First-principles data

We ran hybrid DFT (HSE06) on WSe11F72 (P-3) and found that its calculated band gap is 6.51 eV. When Zn2HfO4 (C2/m) is calculated with r2SCANh, the calculated band gap is 4.25 eV. When B-Ta2O5 (C2/c) is calculated with an optimally tuned hybrid with spin-orbit coupling, the calculated band gap is 5.20 eV. Measurements on Ta2O5 (phase not stated) find a band gap of 3.85 eV (crystalline). We ran DFT (r2SCAN) on Hg3SeS2 (C2) and found that its calculated band gap is 1.59 eV. When Sr3Zr2O7 (Ccce) is calculated with DFT (r2SCAN), the calculated band gap is 4.44 eV. We ran G0W0 with spin-orbit coupling on AlAsSe3 (Cmc21) and found that its calculated band gap is 1.77 eV. When Bi3SeS3 (P21/m) is calculated with HSE06 with spin-orbit coupling, the calculated band gap is 0.00 eV. When ZrNi3P2 (C2/m) is calculated with hybrid DFT (HSE06), the calculated band gap is 0.00 eV. We ran hybrid DFT (HSE06) on MgInAlO4 (Cmcm) and found that its calculated band gap is 3.76 eV. We ran hybrid DFT (HSE06) on TlSnS3 (P-1) and found that its calculated band gap is 2.14 eV. We ran DFT (r2SCAN) on Sm2W2C3 (C2/m) (remark: 4f levels left out) and found that its calculated band gap is 0.00 eV. We ran DFT (r2SCAN) on Pd5GaAl2 (I4/mmm) and found that its calculated band gap is 0.00 eV.